Computed values

1. LiNiAmF$_6$ in #163: r2SCAN+U shortest Ni–F bond length 2.00 angstrom, shortest Li–F bond length 2.01 angstrom, shortest Am–F bond length 2.30 angstrom